Relaxed structures from a DFT study of an ordered monolayer of the alcohol C8H18O (R-OH → RO* + H*, R = octyl, H* on a surface anion) on bare rutile SnO2(110)

They can include metastable forms, forms that only their symmetry keeps from distorting, and reference structures, such as a clean host or a free molecule. Many lattices were held, and may come from another functional. Learned potentials proposed many of the starting structures, and made any amorphous part.

A slab (16 C, 36 H, 34 O and 16 Sn atoms), relaxed in rev-vdW-DF2 with the first 24 atoms held:
102
Lattice="5.2423 3.6658 0 -3.8451 5.4987 0 0 0 42" pbc="T T F"
O 0.697 4.582 1
O 3.318 6.415 1
Sn -0.614 3.666 2.164
Sn 2.007 5.498 2.164
O 0.594 1.937 2.285
O 3.216 3.77 2.285
O -1.823 5.394 2.286
O 0.799 7.226 2.286
Sn 2.619 1.833 2.57
Sn 5.24 3.666 2.57
O 0.697 4.582 3.616
O 3.318 6.415 3.616
O 2.619 1.833 4.556
O 5.24 3.666 4.556
Sn 0.696 4.582 5.634
Sn 3.317 6.415 5.634
O 0.139 2.589 5.745
O 2.76 4.421 5.745
O -1.367 4.743 5.744
O 1.254 6.576 5.744
Sn 1.308 0.917 5.898
Sn 3.93 2.749 5.898
O 2.619 1.833 7.166
O 5.24 3.666 7.166
O 0.731 4.538 7.775
O 3.349 6.368 7.775
Sn -0.595 3.644 9.099
O -1.772 5.328 9.106
Sn 2.023 5.473 9.107
O 0.844 7.156 9.115
Sn 1.42 9.13 9.237
O 0.585 1.96 9.253
O 3.199 3.786 9.253
Sn -1.2 7.293 9.259
O -1.955 2.802 10.444
O 0.657 4.631 10.457
O -3.711 5.316 11.27
O -1.094 7.134 11.334
O 0.188 2.516 12.344
O 2.817 4.356 12.292
Sn -1.859 2.659 12.514
Sn 0.756 4.499 12.538
Sn -2.508 6.325 12.638
Sn 0.158 8.196 12.619
O -1.318 4.64 12.812
O 1.329 6.493 12.776
O 5.207 3.705 13.946
O 2.538 1.975 13.984
H 1.999 2.761 14.364
H 4.38 4.763 14.41
O 0.964 4.077 14.544
O 3.678 5.561 14.576
H 1.491 6.016 15.073
C 1.071 5.114 15.535
H -0.433 3.254 15.619
H -0.98 5.869 15.58
C -1.275 2.594 15.819
H -2.165 3.199 16.055
H 1.798 4.754 16.283
C -0.188 5.561 16.28
H -0.058 1.014 16.617
H 0.664 7.539 16.57
C -0.913 1.635 16.947
H -0.597 4.77 16.923
H 3.501 4.604 17.165
C 0.236 6.72 17.181
H 2.333 2.462 17.491
H 1.059 6.361 17.829
H 0.304 3.1 17.972
C -0.865 7.281 18.077
C -0.51 2.395 18.222
H -2.129 3.864 18.259
H -1.523 6.462 18.429
H -0.064 1.677 18.933
C -1.62 3.164 18.948
H 4.336 3.23 18.931
C 3.572 2.511 19.283
H 2.844 6.122 19.292
H 2.025 3.997 19.557
H -0.303 4.66 19.783
H 0.281 7.272 19.898
C -1.072 3.948 20.144
C 2.562 3.24 20.161
H -2.645 5.434 20.291
H 1.788 2.528 20.509
H -0.539 3.252 20.82
C -2.123 4.712 20.949
H 4 4.605 21.008
H 2.343 7.676 21.306
C 3.213 3.917 21.366
H 1.689 5.448 21.664
H -0.756 6.163 21.785
H 3.736 3.152 21.971
C -1.523 5.453 22.147
C 2.225 4.68 22.246
H 0.743 1.446 22.386
H 1.468 4.003 22.673
H -0.985 4.728 22.785
C -2.556 6.2 22.989
H 2.734 5.186 23.082
H -3.303 5.507 23.41
H 1.763 1.234 23.828

A slab (16 C, 36 H, 34 O and 16 Sn atoms), relaxed in rev-vdW-DF2 with the first 24 atoms held:
102
Lattice="5.2423 3.6658 0 -3.8451 5.4987 0 0 0 42" pbc="T T F"
O 0.697 4.582 1
O 3.318 6.415 1
Sn -0.614 3.666 2.164
Sn 2.007 5.498 2.164
O 0.594 1.937 2.285
O 3.216 3.77 2.285
O -1.823 5.394 2.286
O 0.799 7.226 2.286
Sn 2.619 1.833 2.57
Sn 5.24 3.666 2.57
O 0.697 4.582 3.616
O 3.318 6.415 3.616
O 2.619 1.833 4.556
O 5.24 3.666 4.556
Sn 0.696 4.582 5.634
Sn 3.317 6.415 5.634
O 0.139 2.589 5.745
O 2.76 4.421 5.745
O -1.367 4.743 5.744
O 1.254 6.576 5.744
Sn 1.308 0.917 5.898
Sn 3.93 2.749 5.898
O 2.619 1.833 7.166
O 5.24 3.666 7.166
O -1.892 2.708 7.769
O 0.734 4.534 7.766
Sn -0.583 3.655 9.079
O -1.76 5.337 9.118
Sn 2.012 5.471 9.08
O 0.837 7.154 9.118
Sn -3.816 5.46 9.247
O 0.579 1.964 9.263
O 3.203 3.799 9.265
Sn -1.204 7.307 9.278
O -1.973 2.827 10.383
O 0.677 4.616 10.479
O -3.697 5.3 11.283
O -1.115 7.189 11.364
O 0.127 2.517 12.374
Sn -1.898 2.719 12.375
O 2.84 4.41 12.377
Sn 0.769 4.491 12.599
Sn -2.519 6.345 12.682
Sn 0.163 8.22 12.689
O 1.338 6.494 12.818
O -1.306 4.638 12.854
O -0.032 0.076 13.944
O 2.564 1.922 14.007
H 2.012 2.717 14.417
O 1.191 3.997 14.541
H 1.615 8.283 15.278
H -0.269 5.219 15.41
H -1.085 2.866 15.684
C 0.435 4.418 15.697
O 1.461 7.702 16.073
H 3.827 3.659 16.342
C -0.308 3.27 16.366
H 1.156 4.875 16.4
H 0.397 2.441 16.573
H -1.035 6.982 16.913
C 0.568 8.42 16.927
H -1.648 4.589 17.415
C -0.346 7.445 17.645
H 4.996 3.502 17.675
C -0.97 3.752 17.661
H 2.722 5.918 17.728
H 0.276 6.627 18.049
H -0.19 4.164 18.331
C -1.767 2.686 18.412
H 2.054 3.389 18.389
H -1.099 1.858 18.715
C 2.712 2.591 18.782
H 1.135 1.114 18.897
H 2.116 7.759 19.326
H 3.418 3.095 19.47
C 1.884 1.577 19.568
C 2.775 6.928 19.644
H 1.213 5.431 19.785
H -1.302 6.249 19.895
H -1.711 3.724 20.309
C 1.955 5.919 20.447
H 0.513 2.993 20.466
C 1.18 2.17 20.785
H 2.612 5.107 20.81
H -0.369 0.666 20.911
H 0.579 7.375 21.254
H 1.935 2.635 21.45
C 0.381 1.138 21.577
C 1.227 6.562 21.63
H -0.365 5.081 21.822
H -2.789 5.819 21.894
H 1.97 7.053 22.286
C 0.393 5.579 22.45
H -1.013 2.519 22.487
C -0.328 1.711 22.803
H 1.024 4.79 22.89
H 3.381 3.83 22.95
H -0.135 6.087 23.272
H 0.42 2.189 23.463
C 4.138 4.319 23.587
H 4.812 3.53 23.96
H 3.616 4.754 24.453

A slab (16 C, 36 H, 34 O and 16 Sn atoms), relaxed in rev-vdW-DF2 with the first 24 atoms held:
102
Lattice="-6.4663 3.6658 0 -5.2423 -3.6658 0 0 0 42" pbc="T T F"
O -7.167 -0.917 1
O -4.546 0.916 1
Sn -5.856 0 2.164
Sn -3.235 1.833 2.164
O -4.648 -1.729 2.285
O -9.686 -0.105 2.286
O -2.027 0.104 2.285
O -7.065 1.728 2.286
Sn -2.623 -1.833 2.57
Sn -0.002 0 2.57
O -7.167 -0.917 3.616
O -4.546 0.916 3.616
O -2.624 -1.833 4.556
O -0.003 0 4.556
Sn -7.167 -0.917 5.634
Sn -4.546 0.916 5.634
O -5.103 -1.077 5.745
O -9.231 -0.756 5.744
O -2.482 0.756 5.745
O -6.61 1.077 5.744
Sn -3.934 -2.749 5.898
Sn -1.313 -0.916 5.898
O -2.623 -1.833 7.166
O -0.002 0 7.166
O -7.197 -0.875 7.783
O -4.576 0.962 7.78
Sn -8.491 -1.814 9.119
O -4.687 -1.664 9.114
Sn -5.867 0.021 9.114
O -2.072 0.166 9.114
Sn -5.266 -3.633 9.24
Sn -2.643 -1.801 9.245
O -9.669 -0.125 9.251
O -7.049 1.706 9.254
O -7.118 -0.978 10.462
O -4.51 0.861 10.463
O -5.381 -3.468 11.289
O -2.748 -1.65 11.31
O -9.28 -0.679 12.271
O -6.663 1.148 12.3
Sn -7.222 -0.836 12.542
Sn -3.981 -2.686 12.604
Sn -1.349 -0.85 12.608
Sn -4.61 1.013 12.556
O -5.132 -0.987 12.813
O -2.547 0.815 12.772
O -9.014 1.724 14
O -6.412 3.592 13.952
H -5.786 2.755 14.316
H -8.495 0.955 14.416
O -7.452 -0.437 14.538
O -4.921 1.716 14.506
H -2.365 1.235 15.163
H -6.013 -1.71 15.366
C -7.098 -1.494 15.446
H -5.462 0.093 15.686
C -4.973 1.067 15.783
H -3.947 0.882 16.133
H -6.806 1.884 16.615
H -5.428 2.995 16.657
C -5.716 1.936 16.801
C -7.436 -1.117 16.874
H -8.505 -0.853 16.942
H -6.89 -0.207 17.151
H -6.085 -2.625 17.645
H -2.539 0.581 17.736
C -7.093 -2.23 17.871
C -5.378 1.501 18.234
H -5.307 0.397 18.282
H -4.37 1.867 18.481
H -7.36 1.588 19.108
C -7.147 -1.738 19.328
C -6.345 1.98 19.316
H -6.423 3.081 19.268
H -7.826 -0.865 19.396
H -6.151 -1.355 19.619
H -3.389 0.571 20.112
H -1.743 -0.02 20.263
C -2.358 0.888 20.349
H -5.645 0.472 20.693
C -5.895 1.549 20.717
H -4.954 2.074 20.967
H -7.891 1.362 21.535
C -7.542 -2.246 21.781
H -8.016 -1.244 21.817
C -6.911 1.788 21.834
H -7.07 2.873 21.957
H -6.482 -2.081 22.065
H -4.029 0.383 22.536
H -2.526 -0.489 22.772
C -2.971 0.516 22.813
H -6.258 0.12 23.038
C -6.492 1.19 23.18
H -5.555 1.67 23.511
H -8.513 0.916 23.969
C -2.873 1.065 24.235
H -8.585 -1.606 24.312
C -7.541 1.334 24.283
H -7.062 -2.486 24.544
H -7.703 2.389 24.551
H -3.366 0.404 24.964
H -7.23 0.804 25.196

A slab (32 O and 16 Sn atoms), relaxed in rev-vdW-DF2 with the first 24 atoms held:
48
Lattice="5.2423 3.6658 0 -3.8451 5.4987 0 0 0 42" pbc="T T F"
O 0.697 4.582 1
O 3.318 6.415 1
Sn -0.614 3.666 2.164
Sn 2.007 5.498 2.164
O 0.594 1.937 2.285
O 3.216 3.77 2.285
O -1.823 5.394 2.286
O 0.799 7.226 2.286
Sn 2.619 1.833 2.57
Sn 5.24 3.666 2.57
O 0.697 4.582 3.616
O 3.318 6.415 3.616
O 2.619 1.833 4.556
O 5.24 3.666 4.556
Sn 0.696 4.582 5.634
Sn 3.317 6.415 5.634
O 0.139 2.589 5.745
O 2.76 4.421 5.745
O -1.367 4.743 5.744
O 1.254 6.576 5.744
Sn 1.308 0.917 5.898
Sn 3.93 2.749 5.898
O 2.619 1.833 7.166
O 5.24 3.666 7.166
O 0.72 4.55 7.744
O 3.341 6.382 7.744
Sn -0.603 3.651 9.027
Sn 2.018 5.484 9.027
O -1.775 5.326 9.128
O 0.846 7.159 9.127
O 0.566 1.978 9.235
O 3.187 3.811 9.235
Sn -1.209 7.308 9.295
Sn 1.412 9.141 9.295
O 0.676 4.612 10.389
O 3.297 6.444 10.389
O -1.152 7.226 11.344
O 1.472 9.054 11.343
Sn 0.718 4.552 12.394
Sn 3.337 6.389 12.395
O 0.132 2.596 12.569
O 2.756 4.431 12.57
O -1.296 4.644 12.822
Sn -2.512 6.38 12.814
O 1.322 6.477 12.821
Sn 0.109 8.213 12.814
O 2.586 1.881 14.007
O 5.21 3.709 14.006

A slab (16 C, 36 H, 50 O and 24 Sn atoms), relaxed in rev-vdW-DF2 with the first 36 atoms held:
126
Lattice="-9.0874 1.8329 0 1.2239 -7.3316 0 0 0 42" pbc="T T F"
O -0.701 -4.583 1
O -7.167 -0.917 1
O -4.546 0.916 1
Sn -2.011 -5.499 2.164
Sn 0.61 -3.666 2.164
Sn -5.856 0 2.164
O -5.841 -5.604 2.286
O -3.22 -3.771 2.286
O -7.269 -3.562 2.285
O -0.599 -1.938 2.286
O -4.648 -1.729 2.285
O -2.027 0.104 2.285
Sn -5.245 -3.666 2.57
Sn -2.623 -1.833 2.57
Sn -0.002 0 2.57
O -0.701 -4.583 3.616
O -7.167 -0.917 3.616
O -4.546 0.916 3.616
O -5.245 -3.666 4.556
O -2.624 -1.833 4.556
O -0.003 0 4.556
Sn -0.701 -4.582 5.634
Sn -7.167 -0.917 5.634
Sn -4.546 0.916 5.634
O -1.258 -6.576 5.745
O -2.765 -4.422 5.744
O -7.725 -2.91 5.745
O -0.144 -2.589 5.744
O -5.103 -1.077 5.745
O -6.61 1.077 5.744
Sn -6.555 -4.582 5.898
Sn -3.934 -2.749 5.898
Sn -1.313 -0.916 5.898
O -5.245 -3.666 7.166
O -2.623 -1.833 7.166
O -0.002 0 7.166
O -7.197 -0.87 7.746
O -3.328 -6.353 7.777
O -0.763 -4.556 7.78
Sn 0.575 -3.657 9.045
Sn -5.853 0.035 9.047
O -7.318 -3.492 9.086
O -4.69 -1.663 9.133
O -2.081 0.17 9.121
Sn 1.196 -7.296 9.247
O -5.823 -5.628 9.241
Sn -2.03 -5.479 9.169
O -0.581 -1.963 9.24
O -3.21 -3.79 9.282
Sn -5.275 -3.634 9.259
Sn -2.642 -1.8 9.267
O -7.117 -0.99 10.338
O -0.653 -4.605 10.482
O -4.545 0.86 10.479
O 1.096 -7.129 11.275
O -5.399 -3.509 11.329
O -2.715 -1.656 11.339
O -2.823 -4.362 12.348
Sn -7.208 -0.863 12.32
O -6.692 1.093 12.343
O -0.14 -2.498 12.352
Sn -3.395 -6.334 12.593
Sn -0.761 -4.492 12.589
Sn -3.976 -2.695 12.618
Sn -6.639 -4.541 12.689
Sn -1.316 -0.811 12.687
O -1.347 -6.492 12.778
O -7.749 -2.767 12.819
O -5.196 -1.023 12.804
O -5.165 -3.757 13.992
O -2.564 -1.927 13.991
O -9.074 1.829 13.962
H -4.609 -4.582 14.36
H -1.996 -2.703 14.399
O -1.093 -3.956 14.539
O -3.842 -5.859 14.573
H -6.568 0.005 14.84
H -8.282 -2.7 15.213
H -1.082 -6.318 15.442
H -4.136 -0.806 15.376
C -5.788 0.559 15.418
C -0.216 -4.377 15.606
H -6.148 -2.167 16.012
C -4.862 -0.424 16.114
H -6.349 1.171 16.149
C -0.716 -5.661 16.249
H -0.164 -3.546 16.334
H -7.891 -4.796 16.351
H -3.846 -2.908 16.665
C -5.569 -1.61 16.773
H -1.836 -0.99 16.804
H -1.591 -5.435 16.886
H -4.273 0.124 16.868
C 0.358 -6.407 17.037
H -5.779 -4.345 17.384
C -4.564 -2.557 17.434
H -6.295 -1.253 17.528
C -1.39 -0.388 17.619
H -8.614 0.359 17.601
H 0.761 -5.775 17.849
H -3.41 -4.987 18.016
C -5.191 -3.768 18.122
H -1.401 -3.088 18.219
H -3.965 -1.992 18.172
C -0.32 -1.212 18.33
H -2.213 -0.174 18.329
H -6.519 0.827 18.669
C -4.152 -4.678 18.779
H -8.121 -1.8 18.839
H -5.917 -3.426 18.886
C -0.858 -2.489 18.976
H -8.918 1.242 19.103
C -4.748 -5.924 19.433
H -4.171 0.178 19.378
H -3.585 -4.1 19.534
H -0.885 -5.228 19.555
C 0.23 -3.353 19.615
H -1.612 -2.22 19.742
C -4.932 0.512 20.103
H -5.507 -5.616 20.176
C -0.32 -4.615 20.277
H -8.301 -0.918 20.358
H -5.393 -0.389 20.538
H 0.486 -5.243 20.691
H -3.18 -6.287 20.911
H -1.006 -4.363 21.103
